Simulation summary

1. Ag12Zn3Ga in P4/mmm, neutral Zn-on-Ag antisite (site 1 of 5), 32-atom cell, from the pure elements: DFT-PBEsol (remark: doubtful) defect formation energy 0.00 eV
2. HfZrV4 in F-43m, neutral vanadium-on-Zr antisite defect, 24-atom supercell, referenced to the pure elements: r²SCAN+rVV10 (remark: doubtful: it includes the strain energy of another functional's geometry) defect formation energy 0.24 eV
3. Cd2Zn4S5Se in Cm, neutral Se interstitial, 36-atom cell, from the pure elements: PBEsol+D3(BJ) (remark: doubtful: it includes the strain energy of another functional's geometry) defect formation energy 1.59 eV
4. Nb2Rh3Ni3 in Pmmm, neutral Ni-on-Rh antisite defect (site 1 of 3), 32-atom supercell, referenced to the pure elements: r²SCAN+rVV10 defect formation energy 0.54 eV